bare Ir(111) surface, P atom (in ClP; bonded to Cl, and to 3 Ir of the surface) of reacted PCl3 (split into ClP (on Ir) and 2 × Cl (on Ir)), adsorption density 0.98 nm⁻²
functional: PBEsol ΔSCF on r2SCAN+rVV10 geometries
remark: not checked against measurements; other products may be lower
core-level P 2p3/2 binding-energy shift (relative to P bonded to 3 Cl in gaseous PCl3, after adding the adsorbate-free surface's work function): -3.92 eV

surface of dried amorphous SiO2, with exposed Si atoms under strain and 1.4 free OH per square nanometre, P atom (in C4H10O3P; bonded to 3 O and C) of reacted BuPO3H2 (split into C4H10O3P (on Si) and H (on O)), adsorption density 0.69 nm⁻²
functional: PBEsol ΔSCF on r2SCAN+rVV10 geometries
remark: not checked against measurements; one small patch, and a learned potential made the glass; the surface is metastable, as it has a lower form; other products may be lower
core-level P 2p3/2 binding-energy shift (relative to P bonded to 3 O and C in gaseous BuPO3H2): 0.36 eV